Crystal & Method & Activation barrier from the adsorbed reactant [eV] & Energy of the transition state relative to the gas-phase reactant [eV] \\
\hline
the reaction HCN* → CH* + N* on Mo/Si-terminated tetragonal MoSi2(110) & RPBE//rev-vdW-DF2 & 1.39 & -0.08 \\